{"formula": "monoclinic Rh3SrSb2", "sg": "C2/m, no. 12", "xc": "r2SCAN meta-GGA", "states at the Fermi level per eV per atom of its element (Sr 4d)": 0.25, "states at the Fermi level per eV per atom of its element (Rh 4d)": 0.62, "states at the Fermi level per eV per atom of its element (Sb 5s)": 0.023, "states at the Fermi level per eV per atom of its element (Sb 5p)": 0.32}
{"formula": "Mg6NiIn2", "sg": "P-62m", "xc": "r2SCAN meta-GGA", "states at the Fermi level per eV per atom of its element (Ni 3d)": 0.39, "states at the Fermi level per eV per atom of its element (In 5s)": 0.063, "states at the Fermi level per eV per atom of its element (In 5p)": 0.67}
{"formula": "Rh4SiSb3", "sg": "Pm", "xc": "r2SCAN meta-GGA", "states at the Fermi level per eV per atom of its element (Rh 4d)": 0.42, "states at the Fermi level per eV per atom of its element (Si 3p)": 0.14, "states at the Fermi level per eV per atom of its element (Sb 5s)": 0.050, "states at the Fermi level per eV per atom of its element (Sb 5p)": 0.19}
{"formula": "monoclinic Sc6Ge2BiTe3", "sg": "C2/m, no. 12", "xc": "r2SCAN meta-GGA", "states at the Fermi level per eV per atom of its element (Sc 3d)": 0.43, "states at the Fermi level per eV per atom of its element (Ge 4s)": 0.001, "states at the Fermi level per eV per atom of its element (Ge 4p)": 0.047, "states at the Fermi level per eV per atom of its element (Bi 6s)": 0.001, "states at the Fermi level per eV per atom of its element (Bi 6p)": 0.068, "states at the Fermi level per eV per atom of its element (Te 5s)": 0.001}